Calculated properties

Compound & Space group & Method & Remark & Energy of mixing from NaAlSi2O6 and LiAlSi2O6 in the C2/c structure [meV/atom] \\
\hline
NaLiAl2Si4O12 & C2 & revPBE & doubtful: it includes the strain energy of another functional's geometry & 5.696 \\